First-principles data

DFT (r2SCAN) predicts that Co at the Pd position (site 1 of 3) in Au3 Cu1 Pd2 (space group C2/m) (1 in every 12 substituted) has a lattice constant a of 4.010 Å, a unit cell dimension b of 12.15 Å, a cell parameter along the c axis of 7.675 Å, an average distance from the dopant site to its 12 nearest neighbors of 2.815 Å and a per-atom volume change ΔV/V0 of -0.415 %.

SOGGA predicts that a neutral Ga-on-Si antisite defect in Ba1 Ga3 Si1 (space group I4mm) (supercell size: 45 atoms, reference: pure elements) (remark: doubtful: it includes the strain energy of another functional's geometry) has an E_form of -0.32 eV.

MACE-MPA-0 (machine-learned potential) gives the (101) surface plane of Ba1 In2 Te4 (space group P4/nbm) (13.6 Å thick film) a surface energy of 0.33 J/m².

DFT (r2SCAN) gives a neutral Hf-on-Nb antisite defect in Hf1 N4 Nb1 Ta2 (space group P3m1) (32 atoms per supercell) an electronic DOS in a window of about ±0.4 eV centered on the Fermi energy of 0.225 states/eV per atom.

BEEF-vdW predicts that the (110) surface plane of Ba1 Hg2 (space group Imma) (8.6 Å thick film) has an electronic DOS in a window of about ±0.2 eV centered on the Fermi energy of 0.932 states/eV per atom.

DFT-PBEsol predicts that Sr substituting for K in K2Sc2As2O (space group I4/mmm) (1 in 10) has an electronic DOS in a window of about ±0.4 eV centered on the Fermi energy of 0.106 states/eV per atom.

DFT (r2SCAN) predicts that a neutral vacant Zr site (next to 1 La and 11 Zr) in La1 Zr8 (space group I4/mmm) (27 atoms per supercell) has an electronic DOS in a window of about ±0.4 eV centered on the Fermi energy of 1.256 states/eV per atom.

N12-SX gives a neutral N-on-Sc antisite defect in Ga2 N4 Sc1 Y1 (space group P2/m) (32 atoms per supercell) a calculated largest eigenvalue gap in the neighborhood of the Fermi level of 2.624 eV and a calculated ε(lowest unoccupied) − ε(highest occupied) of 2.624 eV.